{"compound": "Si impurity at the Σ9 (114)[1-10] symmetric tilt grain boundary in face-centered cubic Rh", "system": "solute swapped for a Rh atom 1.7 Å from the plane of the boundary, one per 1.23 nm² of boundary area", "method": "r²SCAN", "remark": "this method missed its lab check", "E_seg relative to a substitutional site in bulk Rh (negative if bound) [eV]": -0.31}